Computed values

When tetragonal Nb2 Ru3 Ti2 W1 in I4mm is calculated with r2SCAN+rVV10, the electronic density of states near the Fermi level (within about 0.4 eV) is 0.529 states/eV per atom.

We ran r²SCAN on tetragonal Pd2 Si2 U1 in I4/mmm ((001)-plane biaxial strain: +1.2%) and found that its electronic density of states near the Fermi level (within about 0.4 eV) is 0.925 states/eV per atom, its maximum local spin moment is 2.464 μB, its E_strain is 2.494 meV atom⁻¹ and its mean biaxial stress (tension positive) is 2.013 GPa. Measurements on unstrained Pd2 Si2 U1 (ThCr2Si2 type, I4/mmm) find an ordered moment of 1.9 μB (for U, 8 K, elastic neutron scattering).

We ran HSE06 on Ru12AlSi3 in P4/mmm and found that its electronic density of states near the Fermi level (within about 0.4 eV) is 1.054 states/eV per atom.

When tetragonal Ag12 Nb1 Sb2 Zr1 in I4/mmm is calculated with vdW-DF-cx, the electronic density of states near the Fermi level (within about 0.4 eV) is 0.683 states/eV per atom.

When trigonal Se6 Sn3 Te2 Zr1 in P3m1 (lattice parameters set to ZrPt3Se6Te2 values) is calculated with MS-PBEl, the electronic density of states near the Fermi level (within about 0.4 eV) is 0.256 states/eV per atom.

We ran LDA on monoclinic Hf2 Se4 Te6 Zr3 in Cm (uniaxial strain ∥ [100]: -4.5%) and found that its electronic density of states near the Fermi level (within about 0.4 eV) is 0.288 states/eV per atom.

We ran vdW-DF2 on BaSn6 in Cmcm and found that its electronic density of states near the Fermi level (within about 0.4 eV) is 0.348 states/eV per atom.

We ran LDA on trigonal S6 Se1 Te1 Zr4 in P3m1 (lattice parameters set to Pt4S6SeTe values) and found that its electronic density of states near the Fermi level (within about 0.4 eV) is 0.253 states/eV per atom.

When tetragonal Fe1 Ta2 W1 in P4/mmm (alternating spin-up and spin-down (110) planes) is calculated with r²SCAN, the electronic density of states near the Fermi level (within about 0.4 eV) is 0.755 states/eV per atom and the maximum local spin moment is 1.238 μB.

When orthorhombic Al3 Co1 Cu1 Pt1 in Cmmm is calculated with r²SCAN, the electronic density of states near the Fermi level (within about 0.4 eV) is 0.386 states/eV per atom.

We ran HSE06 on orthorhombic cobalt digermanide in Cmce and found that its electronic density of states near the Fermi level (within about 0.4 eV) is 0.261 states/eV per atom.

We ran SCAN+rVV10 on monoclinic Co1 Fe2 Mn3 in P2/m (-1.5% biaxial strain in (010), no Poisson relaxation) and found that its electronic density of states near the Fermi level (within about 0.4 eV) is 1.056 states/eV per atom and its maximum local spin moment is 2.115 μB.

We ran LDA on tetragonal Al1 Ga1 O1 Sc6 in I-4m2 and found that its electronic density of states near the Fermi level (within about 0.4 eV) is 0.988 states/eV per atom.

We ran r²SCAN on monoclinic Co1 In2 Pd3 in Cm (lattice parameters set to CoCu3In2 values) and found that its electronic density of states near the Fermi level (within about 0.4 eV) is 0.455 states/eV per atom, its DOS spin polarization near EF is -25.81 % and its maximum local spin moment is 1.682 μB.

When trigonal Nb2 Pt2 Se5 Te3 in P3m1 is calculated with rVV10+SOC, the electronic density of states near the Fermi level (within about 0.4 eV) is 0.519 states/eV per atom.

We ran LDA on trigonal Hf1 Se5 Te5 Zr4 in P3m1 (uniaxial strain ∥ [1-100]: +3%) and found that its electronic density of states near the Fermi level (within about 0.4 eV) is 0.274 states/eV per atom.

When Mg4BC in P3m1 is calculated with r²SCAN, the electronic density of states near the Fermi level (within about 0.4 eV) is 0.274 states/eV per atom.

When tetragonal Pt2 Si3 in P-4c2 (lattice parameters set to Co2Si3 values) is calculated with r²SCAN, the electronic density of states near the Fermi level (within about 0.4 eV) is 0.269 states/eV per atom.

We ran HSE06 on hexagonal Te4 Ti3 in P63/m (lattice parameters set to Sb3Te4 values) and found that its electronic density of states near the Fermi level (within about 0.4 eV) is 0.715 states/eV per atom.

When monoclinic Mo1 Pt3 S8 in C2/m is calculated with SOGGA, the electronic density of states near the Fermi level (within about 0.4 eV) is 0.319 states/eV per atom.

When orthorhombic Cu7 Ni2 Sn3 in Imm2 is calculated with optB86b-vdW, the electronic density of states near the Fermi level (within about 0.4 eV) is 0.360 states/eV per atom.

When monoclinic Ga2 O6 Ti7 in C2/m is calculated with HSE06, the electronic density of states near the Fermi level (within about 0.4 eV) is 0.236 states/eV per atom.

When tetragonal Sb2 Y1 in P4/nmm (lattice parameters set to USb2 values) is calculated with r²SCAN, the electronic density of states near the Fermi level (within about 0.4 eV) is 0.659 states/eV per atom.

When CaCu3Si2 in P63/mmc is calculated with vdW-DF-cx, the electronic density of states near the Fermi level (within about 0.4 eV) is 0.336 states/eV per atom.

We ran r²SCAN on trigonal C1 Ge3 Si2 in P3m1 ((10-10)-plane biaxial strain: +2%) and found that its electronic density of states near the Fermi level (within about 0.4 eV) is 0.117 states/eV per atom, its E_strain is 9.585 meV atom⁻¹ and its mean biaxial stress (tension positive) is 4.178 GPa.

We ran HSE06+D3(BJ) on trigonal Ag8 Cu1 Sn3 in P3m1 (remark: doubtful) and found that its electronic density of states near the Fermi level (within about 0.4 eV) is 0.233 states/eV per atom.

When hexagonal Mo1 Nb2 S8 Ta1 in P-6m2 (uniaxial strain ∥ [1-100]: +3%) is calculated with vdW-DF-cx, the electronic density of states near the Fermi level (within about 0.4 eV) is 0.538 states/eV per atom.

We ran LDA on orthorhombic Nb2 Ni1 in Cmmm (Amm2 ordered phase) and found that its electronic density of states near the Fermi level (within about 0.4 eV) is 1.102 states/eV per atom.

When rhombohedral copper(II) hexafluorozirconate in R-3 is calculated with mBEEF (remark: doubtful: the average over energy may be far from the value at the Fermi level itself, and can even change the other way), the electronic density of states near the Fermi level (within about 0.4 eV) is 0.335 states/eV per atom.

When NbS2 in Pa-3 is calculated with rVV10, the electronic density of states near the Fermi level (within about 0.4 eV) is 1.050 states/eV per atom, the arithmetic mean of the Voigt and Reuss shear moduli is 33.94 GPa, the VRH-averaged elastic modulus E is 92.80 GPa, the energy relative to the R3m phase is 353.4 meV atom⁻¹, the VRH Poisson's ratio is 0.367 and the longitudinal sound velocity vl (polycrystalline) is 5.999 km s⁻¹.

We ran HSE06 on monoclinic Co4 Ge4 Ta1 V3 in Cm and found that its electronic density of states near the Fermi level (within about 0.4 eV) is 0.308 states/eV per atom.

We ran TASK on CrAu2 in Pnma and found that its electronic density of states near the Fermi level (within about 0.4 eV) is 0.400 states/eV per atom and its maximum local spin moment is 4.030 μB.